InHg (space group R-3m), -1.2% (0001) biaxial strain / DFT (PBEsol) / mean density of states in a window of roughly ±0.2 eV centred on EF 0.390 states/eV per atom / average Fermi velocity 13.21 10⁵ m/s / ⟨σ∥⟩ (tension positive) -0.800 GPa
CsCl-type WTa / DFT (PBE) / mean density of states in a window of roughly ±0.2 eV centred on EF 0.739 states/eV per atom / average Fermi velocity 6.681 10⁵ m/s / shear modulus (VRH average) 77.50 GPa / VRH-averaged elastic modulus E 210.4 GPa / C11 360.6 GPa / C12 188.9 GPa
Hf3ZrC2N2 (space group Pm) / DFT (PBEsol) / mean density of states in a window of roughly ±0.2 eV centred on EF 0.247 states/eV per atom
ZrWS3Se (space group P3m1) / DFT-LDA (remark: doubtful) / mean density of states in a window of roughly ±0.2 eV centred on EF 0.243 states/eV per atom